We ran PBEsol on Sn3N4 (space group #220) and found that its ΔE relative to P31c is 4.72 meV per atom.
We ran PET-OMAD-S (machine-learned potential) on γ-Si3N4 (space group #227) and found that its ΔE relative to P31c is 76.43 meV per atom.